DFT results

non-crystalline (SnO2)0.78(ZnO)0.22; r²SCAN with HSE06's shift (remark: a learned potential made the glass); index of refraction at 633 nm 2.064